When Pt substituting for Ag (site 3 of 4) in tetragonal Ag9ZnAl2 in P4/mmm (substituted fraction x = 1/18) is calculated with r²SCAN+SOC, the density of states within about 0.4 eV of the Fermi level is 0.294 states/eV per atom.

When a (100)-oriented surface of tetragonal Sc5In2Al in I4/mmm (film thickness 8.9 Å) is calculated with r²SCAN+D3(BJ)-ATM, the surface energy is 1.30 J/m².

We ran r²SCAN+D3(BJ) on a neutral Pt monovacancy (site 2 of 2) in trigonal TiPt4S10 in P-3m1 (45-atom supercell, referenced to the pure elements) and found that its formation energy is 4.89 eV.

We ran HSEsol on rhombohedral Sc2GeSe in R-3m and found that its density of states within about 0.4 eV of the Fermi level is 0.148 states/eV per atom.

We ran DFT (r2SCAN) on triclinic Cd5ZnS4Se2 in P1 and found that its lattice constant a is 4.141 Å, its lattice constant b is 6.801 Å and its lattice constant c is 11.02 Å.

We ran HSE06+D3 on an isolated sheet of monoclinic Al2Te5 in C2/m (2L) and found that its electron affinity is 3.52 eV.

When a (001)-oriented surface of tetragonal HfPt2 in I4/mmm (film thickness 13.0 Å) is calculated with hybrid DFT (HSE06), the computed band gap is 0.00 eV.

We ran HISS on the (100) surface of TaNb6 in I4/mmm (8.2 Å film) (remark: doubtful: it includes the strain energy of another functional's geometry) and found that its surface energy is 2.47 J/m².

When monoclinic ordered ZnSn0.25Si0.75P2 in C2 is calculated with PET-OMAD-S (machine-learned potential), the volume is 19.6 Å³ per atom.

We ran DFT-PBEsol on the (11-20) surface of SrCa2Mg2Ga2 in R-3m (12.1 Å film) and found that its surface energy is 0.80 J/m².

When orthorhombic Ti3PdAl2 in Cmmm is calculated with DFT-PBEsol, the bulk modulus is 136 GPa.

When a (100)-oriented surface of orthorhombic IST in Immm (film thickness 6.5 Å) is calculated with DFT (LDA) (remark: doubtful: it includes the strain energy of another functional's geometry), the surface energy is 0.56 J/m².